[revTPSS] SnWSe4 (space group P2/m) (remark: doubtful: it includes the strain energy of another functional's geometry): E_f = -0.29 eV per atom
[DFT-PBEsol] Cr3NbC2N2 (space group C2/m): E_f = -0.44 eV per atom
[DFT-PBEsol] In8As7Sb (space group R3): E_f = -0.10 eV per atom
[DFT-PBEsol] tetragonal RuSrO3 (space group I4/mcm): E_f = -1.89 eV per atom